Calculated properties

With r²SCAN, we obtain for the (101) surface plane of RbCu4S3 in P4/mmm, #123 a surface formation energy of 0.33 J m⁻². With r²SCAN, we obtain for the (100) surface plane of orthorhombic dimanganese boride in Fddd, #70 a surface formation energy of 2.63 J m⁻². Calculations on TiNb2C2 in C2/m with r²SCAN yield an incompressibility of 213 GPa. With r2SCAN+rVV10, we obtain for AsTeBr in C2/m, #12 an incompressibility of 26 GPa. Calculations on MgNi2O4 in I4_1/amd, #141 with r²SCAN yield an E_f of -1.61 eV atom⁻¹. Calculations on ilmenite-type cadmium metastannate with r²SCAN yield a computed VBM–CBM gap of 1.80 eV. Experiment gives it a band gap of 3.07 eV (ilmenite). With r²SCAN, we obtain for Mg4Nb2O9 in P-3c1, #165 a G of 80 GPa and an E of 206 GPa. Calculations on the (0001) surface plane of brizziite (sodium antimonate) with r2SCAN+rVV10 yield a surface formation energy of 0.47 J m⁻². Calculations on barium copper sulfur fluoride in P4/nmm, #129 with r²SCAN yield a fraction of the positive contribution to thermal expansion canceled by modes with negative Grüneisen parameters at 300 K (r2SCAN) of 0.00 %. Calculations on Ag2MnSiSe4 in Pc, #7 with HSE06 yield a maximum magnetic moment on an individual atom of 4.41 μB and a volume magnetization μ_0M of 0.00 T. Calculations on ordered Cs0.75Li0.25Pb in Cmcm, #63 with r²SCAN yield an E_f of -0.41 eV atom⁻¹. With r²SCAN, we obtain for Mn6Co5Ga in P3m1, #156 a maximum magnetic moment on an individual atom of 3.38 μB, a volume magnetization μ_0M of 1.46 T, a modulus of the electron spin polarization P(E_F) of 100 % and an E(lowest non-FM order) − E(FM) of -89 meV per magnetic atom. Calculations on the (10-10) surface plane of FeCo3Al2 in P-3m1, #164 with r²SCAN yield an electron work function of 4.45 eV. Calculations on ZrSe3 in P21/m with r2SCAN+rVV10 yield an E_f of -1.24 eV atom⁻¹. Calculations on hexagonal MnNiGe with r2SCAN, by a search for non-collinear orders yield a net magnetic moment (non-collinear calculation) of 0.00 μB per formula unit. With r²SCAN, we obtain for copper metavanadate in P-1, #2 (remark: the magnetic order is undecided) a magnetization M of 0.11 Bohr magnetons per atom.